First-principles data

- lithium–palladium neutral-atom pair in isolation, lowest electronic state found, positive if the Pd end is positive: scalar-relativistic r2SCAN dipole moment at a separation of 1.4 Å -2.71 D, dipole moment at a separation of 1.5 Å -2.69 D, dipole moment at a separation of 1.6 Å -2.76 D, dipole moment at a separation of 1.8 Å -3.12 D
- gaseous BiMe2(iBu): PBE0-D3(BJ) molecular dipole moment 0.39 D, highest occupied molecular orbital eigenvalue, ε_HOMO -6.38 eV, computed HOMO-LUMO separation 6.18 eV, zero point energy 506.6 kJ/mol, absolute entropy at 298 K (standard state) 458 J/(mol K), harmonic wavenumber of the strongest infrared band 3103 cm-1